formula, case, method, remark, result
β-Si3N4(0001) surface with 6.0 NH2 and 6.0 NH groups per nm², "Ru atom (in C8H10O2Ru; bonded to 6 C, and to N of the surface) of the adsorbed product of the step Ru(dmbd)(CO)3 → Ru(dmbd)(CO)2* + CO (dmbd = 2,3-dimethylbutadiene), coverage 0.67 per nm²", r2SCAN+rVV10, the product may have lower forms, d_min(Ru–C) 1.86 Å; longest Ru–C bond 2.23 Å; Ru(adsorbate)-N(surface) bond distance 2.30 Å; vertical position with respect to the top non-H surface atom prior to adsorption 2.2 Å
bare Ru(0001), "Ru atom (in C9H9O3Ru; bonded to 7 C) of the adsorbed product of the step Ru(dmbd)(CO)3 → C9H9O3Ru* + H* (Ru(dmbd)(CO)3 dissociates at a C-H bond of one of the diene's methyls; dmbd = 2,3-dimethylbutadiene), coverage 0.99 per nm²", r2SCAN+rVV10, the product may have lower forms, d_min(Ru–C) 1.90 Å; longest Ru–C bond 2.39 Å; vertical position with respect to the top non-H surface atom prior to adsorption 4.2 Å